{"compound": "Mg2Sc2O5", "space_group": "C2/c", "method": "DFT (r2SCAN)", "V/N [Å³ per atom]": 10.6}
{"compound": "Sr3La2Pb3", "space_group": "P63/mcm", "method": "DFT (r2SCAN)", "V/N [Å³ per atom]": 38.1}
{"compound": "Sc3SiB6", "space_group": "Imma", "method": "DFT (r2SCAN)", "V/N [Å³ per atom]": 10.9}
{"compound": "Mg11(CN2)9(OH)2Cl2", "space_group": "P-3m1", "method": "r2SCAN+rVV10", "V/N [Å³ per atom]": 11.2}